Simulation summary

Q: What does PBE give for Cs2NaYCl6 in Fm-3m?
A: The calculated smallest direct gap is 5.088 eV.

Q: What does r2SCAN give for alpha-Sn in Fd-3m (at 1 GPa)?
A: The density of states within about 0.2 eV of the Fermi level is 0.024 states/eV per atom.